DFT-PBEsol predicts that the band of the umbrella of CH3 bonded to three Ru (one mode per cell) at the reacting site after the step AlMe2(OiPr) → AlMe(OiPr)* + Me* on bare Ru(0001) (1.0 nm² cell) (remark: such values missed their lab check in r2SCAN+rVV10; the product may have lower forms) has a harmonic wavenumber of 1143 cm-1. DFT-PBEsol predicts that the band of the C-H stretch of CH3 bonded to N (the highest in wavenumber of 6 such; one mode per cell) at the reacting site after the step Hf(NMe2)4 → Hf(NMe2)3* + NMe2* on clean AlN(10-10) slab (0.9 nm² cell) (remark: the product may have lower forms) has a harmonic wavenumber of 3112 cm-1. PBEsol at r2SCAN's lattice predicts that a Zn–Si defect pair (ZnGa–SiGa) in GaAs (gallium(III) arsenide) (charge 0, Cs symmetry, local vibrational mode: the 3rd highest of 3) has a harmonic wavenumber (64-site cell, one k-point) of 365 cm-1. DFT (r2SCAN) gives a Si–C defect pair (SiAl–CAs) in AlAs (aluminium arsenide) (charge 0, C3v symmetry, local vibrational mode: the highest of 5 found about its light atoms, mainly a stretch of Si-C) (remark: further local modes may be missing) a harmonic wavenumber of 645 cm-1, a harmonic wavenumber (64-site cell, one k-point) of 634 cm-1, a harmonic wavenumber (³⁰Si in place of ²⁸Si at the defect's Si) of 642 cm-1 and a harmonic wavenumber (¹³C in place of ¹²C at the defect's C) of 625 cm-1. DFT-PBEsol predicts that the band of the bend of CH bonded to two C (mixed with the C-C stretch of CH bonded to two C; the 4th highest in wavenumber of 6 such; one mode per cell) at the reacting site after the step RuCp2 → Ru(C5H5)* + C5H5* on bare Al(111) (1.1 nm² cell) (remark: such values missed their lab check in r2SCAN+rVV10; the product may have lower forms) has a harmonic wavenumber of 977 cm-1. rev-vdW-DF2 predicts that the band of the O-H stretch of hydrogen-bonded OH bonded to Hf and Si (the higher in wavenumber of 2 such; one mode per cell) at the reacting site after the step O-H* + Hf(NMe2)4 → O-Hf(NMe2)3* + HNMe2 on 4H-SiC(0001):OH (1 OH per top Si) (1.0 nm² cell) (remark: an idealized termination; the product may have lower forms) has a harmonic wavenumber of 3402 cm-1. rev-vdW-DF2 predicts that the band of the torsion of NH2 bonded to Ga (mixed with the Ga-N stretch of NH2 bonded to Ga; the 2nd highest in wavenumber of 4 such; one mode per cell) on GaN(0001), with NH2 on three in four of the top Ga atoms and NH3 on the rest (1.0 nm² cell) (remark: the slab has an unscreened polarization field) has a harmonic wavenumber of 517 cm-1. rev-vdW-DF2 predicts that the band of the Si-O stretch of OH bonded to Hf and Si (mixed with the torsion of OH bonded to Si; 2 modes per cell) at the reacting site before the step Hf-O-H* + SiH3(NiPr2) → Hf-O-SiH3* + HNiPr2 (earlier: HfCl4 binds at O-H and loses Cl as HCl, then H2O replaces the grafted group's Cl with OH, releasing HCl (three times)) on α-cristobalite SiO2(101) surface with 4.9 single silanol groups per nm² (1.6 nm² cell) (remark: such values missed their lab check in r2SCAN+rVV10) has a harmonic wavenumber (intensity-weighted mean) of 821 cm-1.